Simulation summary

- Ag$_{3}$Li in Pm-3m: r²SCAN energy of formation -0.11 eV per atom
- BiLuO$_{6}$Sr$_{2}$ in C2/m: SevenNet-0 (machine-learned potential) lowest optical phonon at the zone centre (negative if imaginary) 59.21 cm⁻¹
- AsIn$_{2}$P in P2$_{1}$/m: LDA transverse speed of sound in a polycrystal 2.387 km/s, elastic Debye temperature 267.1 K
- CuInSn in P4/nmm: GGA-PBEsol bulk modulus 71 GPa